DFT results

When the Ni_i defect in a-O-Si-N (36.4 at.% Si and 18.2 at.% N, balance O) (site-to-site average) is calculated with HSE06 (remark: this method missed its lab check in oxides; a learned potential made the glass; HSE06 spreads holes too much in silica), the E_t − E_V, vertical transition +1 → 0 is 4.91 eV and the unrelaxed charge transition level, energy below E_CBM, +1 → 0 in the +1 geometry is 0.61 eV. When CaFeSnP3O12 (space group R3c) (T/K = 300) is calculated with r²SCAN+U, the κ_L along a is 2.3 W/(m·K), the LTC along the b-axis is 2.3 W/(m·K) and the κ_L,c is 1.9 W/(m·K). We ran r²SCAN+SOC on holes in V2Ba3Se8 (space group R-3m) (remark: The undoped crystal's own electrons and holes change the coefficient by 10 μV/K or more up to 10¹⁸ per cm³ at 900 K, and the second set's often at heavier doping and lower temperature too. Those values hang on the gap, and on giving electrons and holes the same relaxation time. r2SCAN usually makes a gap too narrow. HSE06 gives these bands a gap of 1.50 eV) and found that its largest ratio of power factor to scattering time at 300 K is 8.1 ×10¹⁰ W/(m K² s). We ran HSE06 on the F_i defect in zinc-blende indium phosphide (space group F-43m) and found that its transition level (+1/-1) above E_v is 0.26 eV and its transition level (+1/-1) below E_c is 1.15 eV.